Calculated properties

Calculations on RbK2GdNb2O8 (P-3m1) with r²SCAN yield a magnetisation of 0.32 T.

Calculations on Mg2Al2Po5 (P-3m1) with r2SCAN+rVV10 yield a volume of 32.6 Å³/atom.